{"compound": "α-cristobalite SiO₂(101) bearing 2.4 OSiMe3 groups and 2.4 OH groups per nm²", "system": "reaction O-H* + ZnEt2 → O-ZnEt* + C2H6 (first ligand exchange), 1.63 nm² supercell", "method": "r²SCAN+rVV10", "change in zero-point energy from the adsorbed initial state to the transition state [eV]": -0.10, "zero-point energy correction to the transition-state energy relative to the separated reactants [eV]": -0.05, "ZPE correction to the pre-reaction adsorption energy [eV]": 0.05, "ΔZPE (separated reactants → separated products) [eV]": 0.05}
{"compound": "(0001) face of beta-Si₃N₄ bearing 6.0 fluorine atoms and 6.0 NH per square nanometer", "system": "ligand transfer F* + SiHCl(CH3)2 → Cl* + SiHF(CH3)2, which hands Cl to a top Si atom (originally bonded to 3 N and 1 F), 1.50 nm² surface cell", "method": "r²SCAN+rVV10", "ZPE(TS) − ZPE(adsorbed state) [eV]": -0.01, "zero-point energy correction to the transition-state energy, relative to the separated reactants [eV]": 0.03, "ZPE correction to the adsorption energy before reaction [eV]": 0.04, "ΔZPE of reaction (separated reactants → separated products) [eV]": -0.01}